1. CsKMoOF₅ (No. 44): HSEsol net spin moment 0.11 μ_B/atom
2. CZGS (No. 39): PET-OMat-S (machine-learned potential) heat of formation -0.46 eV atom⁻¹
3. Ba-Mg-Bi compound Ba₂MgBi₂ (No. 36), -0.8% uniaxial strain along [010]: PET-OMat-S (machine-learned potential) volume 41.3 Å3/atom
4. Li₂CdSTe (No. 156): DD-RSH-CAM computed lowest direct band-gap energy E_dir 2.655 eV
5. B₂SbAs (No. 8), +3% uniaxial strain along [100]: evGW0@r2SCAN computed band gap 1.13 eV
6. K₄Ca₄AsP₃ (No. 25): PET-OMat-S (machine-learned potential) ΔE vs. I4mm order 0.083 meV atom⁻¹
7. barium scandium cobalt oxide BaScCoO₆ (No. 149): BEEF-vdW near-Fermi-level density of states (DOS, window half-width ≈ 0.2 eV) 0.663 states/eV per atom, spin polarization near the Fermi level -99.98 %, maximum atom-resolved spin moment 1.442 μ_B
8. Mg₂Cd₄Se₅S (No. 1): PET-OMat-S (machine-learned potential) (remark: without LO-TO splitting) highest-frequency Γ mode without LO–TO splitting 305 cm^-1